Simulation summary

[HSE06 ΔSCF on r²SCAN+rVV10 geometries] Al2O3(1-102) (α phase, clean surface), Si atom (in C3H9Si; bonded to 3 C, and to O of the surface) of reacted SiMe3Cl (split into C3H9Si (on O) and Cl (on Al)), surface coverage 0.82 nm⁻² (remark: its lab check passed, but had no case like this; other products may be lower): core-level Si 2p3/2 binding energy (from the vacuum level of the adsorbate-free surface, calibrated to one measured line) = 106.44 eV
[HSE06 ΔSCF on r²SCAN+rVV10 geometries] β-Si3N4 (0001) surface without adsorbates, Si atom (bonded to 2 H and 2 N, and to N of the surface) of intact adsorbed SiH2(NEt2)2, surface coverage 0.67 nm⁻² (remark: its lab check passed, but had no case like this; the surface is metastable, as it has a lower form; partly dissociated, with a bond stretched by over 18%; at best metastable, as a reacted form is lower): core-level Si 2p3/2 binding energy (from the vacuum level of the adsorbate-free surface, calibrated to one measured line) = 106.81 eV, core-level Si 2p3/2 binding-energy shift (relative to the substrate's own line) = 0.00 eV
[PBEsol ΔSCF on r²SCAN+rVV10 geometries] buckled-dimer Si0.5Ge0.5(100)p(2×2) surface without adsorbates, Si atom (in SiH3; bonded to 3 H, and to Ge of the surface) of reacted trisilylamine (split into SiH3 (on Ge) and H6NSi2 (on Si)), surface coverage 0.82 nm⁻² (remark: its lab check passed, but had no case like this; one random arrangement of the alloy; other products may be lower): core-level Si 2p3/2 binding energy (from the vacuum level of the adsorbate-free surface, calibrated to one measured line) = 105.04 eV, core-level Si 2p3/2 binding-energy shift (relative to the substrate's own line) = 0.75 eV
[r²SCAN ΔSCF on r²SCAN+rVV10 geometries] (2×1)-reconstructed Si(100) surface with each dimer atom capped by one Cl, surface Si atom (bonded to 3 Si, and to N of the adsorbate; 1.7 Å below the adsorbate-free surface's top heavy atom) beside reacted Al(NMe2)3 (turned into C6H18AlClN3 (with Cl from the slab, on Si)), surface coverage 0.85 nm⁻² (remark: its lab check passed, but had no case like this; other products may be lower; less sure, as electrons probably drifted into a level that the hole pulls down): core-level Si 2p3/2 binding energy (from the vacuum level of the adsorbate-free surface, calibrated to one measured line) = 105.82 eV, core-level Si 2p3/2 binding-energy shift (relative to the substrate's own line) = 0.90 eV, final-state (screening) part of the Si 2p3/2 shift (relative to the substrate's own line) = 0.20 eV
[r²SCAN ΔSCF on r²SCAN+rVV10 geometries] adsorbate-free CoSi2(111) cut to expose an intact Si-Co-Si sandwich layer, surface Si atom (bonded to 3 Co and Si, and to Si of the adsorbate; level with the adsorbate-free surface's top heavy atom) beside reacted SiI4 (split into I2Si (on Co and Si) and 2 × I (on Co and Si)), surface coverage 0.91 nm⁻² (remark: its lab check passed, but had no case like this; other products may be lower): core-level Si 2p3/2 binding energy (from the Fermi level, calibrated to one measured line) = 99.10 eV, core-level Si 2p3/2 binding-energy shift (relative to the substrate's own line) = -0.29 eV, initial-state part of the Si 2p3/2 shift (relative to the substrate's own line) = -0.15 eV, final-state (screening) part of the Si 2p3/2 shift (relative to the substrate's own line) = -0.14 eV
[r²SCAN ΔSCF on r²SCAN+rVV10 geometries] non-crystalline InGaZnO4 carrying 6.9 OH per nm² of surface, Si atom (in C2H7NSi; bonded to H and N, and to 2 O of the surface) of the adsorbed product of the step O-H* + O-SiH(NMe2)2* → (O)2SiH(NMe2)* + HNMe2 (earlier: SiH(NMe2)3 binds at O-H and loses NMe2 as HNMe2), surface coverage 0.86 nm⁻² (remark: its lab check passed, but had no case like this; one small patch, and a learned potential made the glass; the surface is metastable, as it has a lower form; the product may have lower forms): core-level Si 2p3/2 binding energy (from the vacuum level of the adsorbate-free surface, calibrated to one measured line) = 105.96 eV
[r²SCAN ΔSCF on r²SCAN+rVV10 geometries] bare TiO2 anatase (101) surface, Si atom (in H2ISi; bonded to 2 H and I, and to O of the surface) of reacted SiH2I2 (split into H2ISi (on O and Ti) and I (on Ti)), surface coverage 0.86 nm⁻² (remark: its lab check passed, but had no case like this; other products may be lower): core-level Si 2p3/2 binding energy (from the vacuum level of the adsorbate-free surface, calibrated to one measured line) = 107.04 eV
[HSE06 ΔSCF on r²SCAN+rVV10 geometries] non-crystalline SiO2 carrying 4.1 OH per nm² of surface, Si atom (in C2H8NSi; bonded to 2 H and N, and to O of the surface) of the adsorbed product of the step O-SiH2(NEt2)* → O-SiH2(NHEt)* + CH2=CH2 (earlier: SiH2(NEt2)2 binds at O-H and loses NEt2 as HNEt2), surface coverage 0.69 nm⁻² (remark: its lab check passed, but had no case like this; one small patch, and a learned potential made the glass; the surface is metastable, as it has a lower form; the product may have lower forms): core-level Si 2p3/2 binding energy (from the vacuum level of the adsorbate-free surface, calibrated to one measured line) = 107.57 eV, core-level Si 2p3/2 binding-energy shift (relative to the substrate's own line) = -1.35 eV
[HSE06 ΔSCF on r²SCAN+rVV10 geometries] SH/H-terminated Ge(100)-(2×1) (one of each per dimer, all SH on the same side of the dimer row), Si atom (in SiH3; bonded to 3 H, and to S of the surface) of the adsorbed product of the step S-H* + SiH3(NiPr2) → S-SiH3* + HNiPr2, surface coverage 0.78 nm⁻² (remark: its lab check passed, but had no case like this; the product may have lower forms): core-level Si 2p3/2 binding energy (from the vacuum level of the adsorbate-free surface, calibrated to one measured line) = 105.76 eV
[PBEsol ΔSCF on r²SCAN+rVV10 geometries] bare monoclinic HfO2(001), Si atom (bonded to N and 3 C) of intact adsorbed SiMe3(NMe2), coverage 0.95 per nm² (remark: its lab check passed, but had no case like this; the surface is metastable, as it has a lower form; a bond of the surface opens): core-level Si 2p3/2 binding energy (from the vacuum level of the adsorbate-free surface, calibrated to one measured line) = 106.46 eV
[r²SCAN ΔSCF on r²SCAN+rVV10 geometries] H/Ru(0001) (1 ML, fcc hollow), Si atom (in a molecule with no bond to the surface; bonded to 2 N and 2 C) of intact adsorbed SiMe2(NMe2)2, surface coverage 0.99 nm⁻² (remark: its lab check passed, but had no case like this; at best metastable, as a reacted form is lower; the hole is probably overscreened in this small cell): core-level Si 2p3/2 binding energy (from the Fermi level, calibrated to one measured line) = 100.69 eV
[RPBE ΔSCF on r²SCAN+rVV10 geometries] bare (110)-oriented tungsten surface, Si atom (bonded to 2 H and 2 I, and to 4 W of the surface) of intact adsorbed SiH2I2, surface coverage 0.88 nm⁻² (remark: its lab check passed, but had no case like this; at best metastable, as a reacted form is lower): core-level Si 2p3/2 binding energy (from the Fermi level, calibrated to one measured line) = 100.30 eV
[r²SCAN ΔSCF on r²SCAN+rVV10 geometries] bare C54-TiSi2(001), surface Si atom (bonded to Si and 4 Ti, and to Ti of the adsorbate; 0.1 Å below the adsorbate-free surface's top heavy atom; one of 2 alike) beside intact adsorbed TiBr4, coverage 0.64 per nm² (remark: its lab check passed, but had no case like this; the thin slab distorts; the surface is metastable, as it has a lower form; partly dissociated, with a bond stretched by over 18%): core-level Si 2p3/2 binding energy (from the Fermi level, calibrated to one measured line) = 98.97 eV, core-level Si 2p3/2 binding-energy shift (relative to the substrate's own line) = -0.01 eV, initial-state part of the Si 2p3/2 shift (relative to the substrate's own line) = 0.00 eV, final-state (screening) part of the Si 2p3/2 shift (relative to the substrate's own line) = -0.01 eV
[HSE06 ΔSCF on r²SCAN+rVV10 geometries] bare (111) face of Cu2O, Si atom (in ClH2Si; bonded to 2 H and Cl, and to O of the surface) of reacted SiH2Cl2 (split into ClH2Si (on Cu and O) and Cl (on Cu)), surface coverage 0.81 nm⁻² (remark: its lab check passed, but had no case like this; another termination may be more stable; the surface is metastable, as it has a lower form; includes a rearrangement of the slab; other products may be lower; less sure, as electrons probably drifted into a level that the hole pulls down): core-level Si 2p3/2 binding energy (from the vacuum level of the adsorbate-free surface, calibrated to one measured line) = 107.55 eV
[r²SCAN ΔSCF on r²SCAN+rVV10 geometries] clean (010) face of orthorhombic NiSi (Pnma, shortest axis b), surface Si atom (bonded to 4 Ni and Si, and to Cl and W of the adsorbate; 0.1 Å above the adsorbate-free surface's top heavy atom) beside intact adsorbed WCl5, surface coverage 0.89 nm⁻² (remark: its lab check passed, but had no case like this; the thin slab distorts; the surface is metastable, as it has a lower form; at best metastable, as a reacted form is lower): core-level Si 2p3/2 binding energy (from the Fermi level, calibrated to one measured line) = 100.03 eV, core-level Si 2p3/2 binding-energy shift (relative to the substrate's own line) = 0.46 eV, initial-state part of the Si 2p3/2 shift (relative to the substrate's own line) = 0.36 eV, final-state (screening) part of the Si 2p3/2 shift (relative to the substrate's own line) = 0.10 eV
[r²SCAN ΔSCF on r²SCAN+rVV10 geometries] bare (10-10) face of GaN, Si atom (bonded to 4 F, and to N of the surface) of intact adsorbed SiF4, surface coverage 1.01 nm⁻² (remark: its lab check passed, but had no case like this; partly dissociated, with a bond stretched by over 18%): core-level Si 2p3/2 binding energy (from the vacuum level of the adsorbate-free surface, calibrated to one measured line) = 108.63 eV
[RPBE ΔSCF on r²SCAN+rVV10 geometries] bare (110)-oriented molybdenum surface, Si atom (in CH3Si; bonded to C, and to 4 Mo of the surface) of reacted SiMeCl3 (split into CH3Si (on Mo) and 3 × Cl (on Mo)), surface coverage 0.89 nm⁻² (remark: its lab check passed, but had no case like this; other products may be lower): core-level Si 2p3/2 binding energy (from the Fermi level, calibrated to one measured line) = 98.83 eV
[r²SCAN ΔSCF on r²SCAN+rVV10 geometries] OH-terminated AlN(0001) with H2O replacing OH on one in four of the top Al atoms, Si atom (bonded to 2 H and 2 Cl, and to O of the surface) of intact adsorbed SiH2Cl2, surface coverage 1.00 nm⁻² (remark: its lab check passed, but had no case like this; the slab has an unscreened polarization field; the surface is metastable, as it has a lower form; the slab's own field lowers the top's lines by roughly 0.55 eV against the substrate's; at best metastable, as a reacted form is lower; a bond of the surface opens): core-level Si 2p3/2 binding energy (from the vacuum level of the adsorbate-free surface, calibrated to one measured line) = 106.38 eV
[PBEsol ΔSCF on r²SCAN+rVV10 geometries] bare (111)-oriented palladium surface, Si atom (bonded to N and 3 C) of intact adsorbed SiMe3(NMe2), surface coverage 0.95 nm⁻² (remark: its lab check passed, but had no case like this): core-level Si 2p3/2 binding energy (from the Fermi level, calibrated to one measured line) = 100.55 eV
[r²SCAN ΔSCF on r²SCAN+rVV10 geometries] bare (110)-oriented tantalum surface, Si atom (in C4H12NSi; bonded to N and 2 C, and to 3 Ta of the surface) of reacted SiMe2(NMe2)2 (split into C4H12NSi (on Ta), C2H5N (on Ta) and H (on Ta)), surface coverage 0.81 nm⁻² (remark: its lab check passed, but had no case like this; other products may be lower): core-level Si 2p3/2 binding energy (from the Fermi level, calibrated to one measured line) = 100.18 eV
[RPBE ΔSCF on r²SCAN+rVV10 geometries] bare Al(111), Si atom (in Cl2HSi; bonded to H and 2 Cl, and to Al of the surface) of reacted SiHCl3 (split into Cl2HSi (on Al) and Cl (on Al)), coverage 0.91 per nm² (remark: its lab check passed, but had no case like this; other products may be lower): core-level Si 2p3/2 binding energy (from the Fermi level, calibrated to one measured line) = 101.01 eV
[HSE06 ΔSCF on r²SCAN+rVV10 geometries] non-passivated (11-20) surface of 4H-SiC, surface Si atom (bonded to 3 C, and to C of the adsorbate; level with the adsorbate-free surface's top heavy atom) beside intact adsorbed pyridine, surface coverage 0.93 nm⁻²: core-level Si 2p3/2 binding energy (from the vacuum level of the adsorbate-free surface, calibrated to one measured line) = 105.16 eV, core-level Si 2p3/2 binding-energy shift (relative to the substrate's own line) = -0.40 eV